Simulation summary

formula; case; method; remark; result
the reaction CHCHCHCHCC* + O* → CCHCHCHCC* + OH* on Rh(100); -; optB88-vdW//rev-vdW-DF2; the same calculation in rev-vdW-DF2 missed its lab check; ETS − EIS, with the reactants adsorbed separately as the initial state 0.93 eV
bare InP(110); "reaction Bi(CH3)3(g) → Bi(CH3)2* + CH3* (dissociative adsorption; Bi(CH3)2 goes to the P atom and CH3 to the In atom) at two bonded surface atoms (bare In and bare P), 1.47 nm² cell"; HSE06-D3(BJ)//r2SCAN+rVV10; its k-points omit Γ, so the gap may be too wide; "computed energy gap of the unreacted thin slab including surface states 2.37 eV; slab HOMO energy vs. vacuum before reaction -5.83 eV; E_LUMO of the slab vs. vacuum (before the step) -3.46 eV; computed thin-slab Eg at the TS including surface states 1.67 eV; computed post-reaction bandgap of the thin slab with surface states included and the products still adsorbed 2.42 eV"
gaseous CuF(hfac); name: fluoro(hexafluoroacetylacetonato)copper; PBE0-D3(BJ)//ωB97X-D3(BJ); "not checked against measurements; the double hybrid and the other functionals disagree"; "EA_v 2.44 eV; vertical detachment energy (VDE) of the anion 3.86 eV"
bond-breaking step H₂O* → OH* + hydrogen adatom on molybdenum (321) with a preadsorbed CH₂CHCH₂ density of 2.7 nm⁻²; 1.11 nm² cell; r2SCAN+rVV10//rev-vdW-DF2; "not checked against measurements; the layer rearranges into a higher form than its reference, and a lower one may exist"; ΔE of reaction with adsorbates at infinite separation -1.96 eV